Calculated properties

[r2SCAN ΔSCF on r2SCAN+rVV10 geometries] (0001) surface of ruthenium with every fcc hollow occupied by one hydrogen atom, surface Ru atom (bonded to 2 H and 9 Ru, and to O of the adsorbate; level with the adsorbate-free surface's top heavy atom; one of 3 alike) beside reacted HCHO (turned into CH3O (with H from the slab, on Ru)), θ = 0.99 nm⁻² (remark: other products may be lower): binding energy of the Ru 3d5/2 photoemission line (zero at the Fermi level, calibrated using one measured line) = 279.99 eV, Ru 3d5/2 BE shift from the substrate signal = -0.01 eV, initial-state part of BE(Ru 3d5/2) − BE(substrate Ru 3d5/2) = 0.04 eV, relaxation contribution to the Ru 3d5/2 chemical shift with respect to the substrate peak = -0.05 eV